| crystal | space group | method | C33 [GPa] | C44 [GPa] | isotropic Poisson ratio (VRH) | aggregate compressional wave velocity VP [km/s] | aggregate shear-wave velocity VS [km/s] | elastic Debye temperature θD [K] |
|---|---|---|---|---|---|---|---|---|
| rhombohedral Ba2AsBr | No. 166 | DFT-PBEsol | 35.83 | 18.59 | 0.263 | 3.199 | 1.815 | 180.0 |